- rhombohedral SrScAu<sub>4</sub>Zn<sub>2</sub> [R-3m]: r2SCAN (remark: metallic, and in good metals electrons carry most of the heat) ratio of bulk to shear moduli (K/G) 3.06, longitudinal elastic wave velocity (v<sub>l</sub>) 3.14 km s⁻¹, shear sound velocity 1.50 km s⁻¹, average acoustic velocity 1.68 km s⁻¹, Debye temperature θ<sub>D</sub> 183 K, theoretical minimum κ<sub>L</sub> 0.46 W/(m K)
- rhombohedral CuSi<sub>64</sub> [R-3m]: r2SCAN (remark: metallic, and in good metals electrons carry most of the heat) ratio of bulk to shear moduli (K/G) 1.67, longitudinal elastic wave velocity (v<sub>l</sub>) 8.56 km s⁻¹, shear sound velocity 4.95 km s⁻¹, average acoustic velocity 5.49 km s⁻¹, Debye temperature θ<sub>D</sub> 603 K, theoretical minimum κ<sub>L</sub> 1.4 W/(m K)
- tetragonal Au<sub>2</sub>TaAl [P4mm]: r2SCAN (remark: metallic, and in good metals electrons carry most of the heat) ratio of bulk to shear moduli (K/G) 3.18, longitudinal elastic wave velocity (v<sub>l</sub>) 3.97 km s⁻¹, shear sound velocity 1.87 km s⁻¹, average acoustic velocity 2.10 km s⁻¹, Debye temperature θ<sub>D</sub> 245 K, theoretical minimum κ<sub>L</sub> 0.66 W/(m K)
- triclinic Sr<sub>3</sub>Ca<sub>3</sub>Ru<sub>4</sub>O<sub>14</sub> [P1]: r2SCAN ratio of bulk to shear moduli (K/G) 2.47, longitudinal elastic wave velocity (v<sub>l</sub>) 6.70 km s⁻¹, shear sound velocity 3.44 km s⁻¹, average acoustic velocity 3.85 km s⁻¹, Debye temperature θ<sub>D</sub> 492 K, theoretical minimum κ<sub>L</sub> 1.4 W/(m K)
- orthorhombic Cs<sub>5</sub>SiAs<sub>3</sub> [Pnma]: r2SCAN+rVV10 ratio of bulk to shear moduli (K/G) 2.14, longitudinal elastic wave velocity (v<sub>l</sub>) 2.54 km s⁻¹, shear sound velocity 1.36 km s⁻¹, average acoustic velocity 1.52 km s⁻¹, Debye temperature θ<sub>D</sub> 135 K, theoretical minimum κ<sub>L</sub> 0.26 W/(m K)
- hexagonal HoPt<sub>2</sub>In [P6<sub>3</sub>/mmc]: r2SCAN (remark: metallic, and in good metals electrons carry most of the heat) ratio of bulk to shear moduli (K/G) 3.47, longitudinal elastic wave velocity (v<sub>l</sub>) 3.71 km s⁻¹, shear sound velocity 1.69 km s⁻¹, average acoustic velocity 1.91 km s⁻¹, Debye temperature θ<sub>D</sub> 209 K, theoretical minimum κ<sub>L</sub> 0.54 W/(m K)
- juangodoyite Na<sub>2</sub>Cu(CO<sub>3</sub>)<sub>2</sub>: r2SCAN ratio of bulk to shear moduli (K/G) 2.47, longitudinal elastic wave velocity (v<sub>l</sub>) 5.16 km s⁻¹, shear sound velocity 2.65 km s⁻¹, average acoustic velocity 2.97 km s⁻¹, Debye temperature θ<sub>D</sub> 391 K, theoretical minimum κ<sub>L</sub> 1.1 W/(m K)
- hexagonal SrZrZn<sub>4</sub> [P6/mmm]: r2SCAN (remark: metallic, and in good metals electrons carry most of the heat) ratio of bulk to shear moduli (K/G) 1.58, longitudinal elastic wave velocity (v<sub>l</sub>) 4.52 km s⁻¹, shear sound velocity 2.65 km s⁻¹, average acoustic velocity 2.94 km s⁻¹, Debye temperature θ<sub>D</sub> 318 K, theoretical minimum κ<sub>L</sub> 0.72 W/(m K)
- tetragonal Ti<sub>4</sub>MoGa<sub>3</sub> [I4/mmm]: r2SCAN (remark: metallic, and in good metals electrons carry most of the heat) ratio of bulk to shear moduli (K/G) 2.83, longitudinal elastic wave velocity (v<sub>l</sub>) 5.64 km s⁻¹, shear sound velocity 2.76 km s⁻¹, average acoustic velocity 3.10 km s⁻¹, Debye temperature θ<sub>D</sub> 370 K, theoretical minimum κ<sub>L</sub> 1.0 W/(m K)
- orthorhombic Ba<sub>2</sub>SnS<sub>3</sub>F<sub>2</sub> [Pnma]: r2SCAN ratio of bulk to shear moduli (K/G) 1.87, longitudinal elastic wave velocity (v<sub>l</sub>) 4.04 km s⁻¹, shear sound velocity 2.26 km s⁻¹, average acoustic velocity 2.51 km s⁻¹, Debye temperature θ<sub>D</sub> 259 K, theoretical minimum κ<sub>L</sub> 0.57 W/(m K)
- orthorhombic BaMg<sub>2</sub>Ga<sub>4</sub> [Immm]: r2SCAN (remark: metallic, and in good metals electrons carry most of the heat) ratio of bulk to shear moduli (K/G) 2.58, longitudinal elastic wave velocity (v<sub>l</sub>) 3.89 km s⁻¹, shear sound velocity 1.97 km s⁻¹, average acoustic velocity 2.21 km s⁻¹, Debye temperature θ<sub>D</sub> 228 K, theoretical minimum κ<sub>L</sub> 0.52 W/(m K)
- monoclinic IO<sub>2</sub> [P2<sub>1</sub>/c]: r2SCAN+rVV10 ratio of bulk to shear moduli (K/G) 1.44, longitudinal elastic wave velocity (v<sub>l</sub>) 3.29 km s⁻¹, shear sound velocity 1.97 km s⁻¹, average acoustic velocity 2.18 km s⁻¹, Debye temperature θ<sub>D</sub> 259 K, theoretical minimum κ<sub>L</sub> 0.64 W/(m K)